DFT results

Q: What does HSE give for the N_O–N_O complex in m-hafnium dioxide (charge +1, spin 1/2, on the O site with 3 Hf at a mean 2.08 Å and the O site with 3 Hf at a mean 2.08 Å, about C1 symmetry, nucleus: Hf with 6 O at 2.05 to 2.25 Å and 1 N at 2.19 Å, 2.19 Å from the atom with the most spin) (remark: the isotropic part lacks core polarization)?
A: The principal ¹⁷⁷Hf hyperfine value (smallest in size) is -9.05 MHz, the principal ¹⁷⁷Hf hyperfine value (middle in size) is -10.8 MHz and the principal ¹⁷⁷Hf hyperfine value (largest in size) is -11.9 MHz.

Q: What does DD-PBE0 on HSE06 geometries give for the N_O–Li_Zn complex in IGZO (InGaZnO4) (P2/m) (Ga and Zn ordered in rows, charge +1, spin 1/2, on the O site with 2 Ga and 2 Zn at a mean 2.03 Å, about C1 symmetry, nucleus: O with 1 N at 1.35 Å and 1 In at 2.16 Å, 1.35 Å from the atom with the most spin) (remark: this charge is never the stable one)?
A: The isotropic ¹⁷O hyperfine coupling a is -35.1 MHz, the axial ¹⁷O hyperfine coupling b (A∥ = a + 2b) is -63.3 MHz, the quadrupole coupling eQVzz/h of ¹⁷O is -11.1 MHz and the net spin on the atom (in its Voronoi cell) is 0.361 electrons.